r²SCAN run on AlB2-type ZrB2 (P6/mmm) finished: mean Bader charge on zirconium atoms = 1.64 e, mean Bader charge on boron atoms = -0.82 e
r²SCAN run on monoclinic Sn2In5Mg4 (P2/m) finished: mean Bader charge on magnesium atoms = 1.48 e, mean Bader charge on indium atoms = -0.67 e, mean Bader charge on tin atoms = -1.27 e
r²SCAN run on rhombohedral La6IO12 (R-3) finished: mean Bader charge on lanthanum atoms = 2.14 e, mean Bader charge on iodine atoms = 2.90 e, mean Bader charge on oxygen atoms = -1.31 e
r²SCAN run on tetragonal PtPdCaSi2 (I-4m2) finished: mean Bader charge on calcium atoms = 1.43 e, mean Bader charge on palladium atoms = -0.73 e, mean Bader charge on platinum atoms = -1.42 e, mean Bader charge on silicon atoms = 0.36 e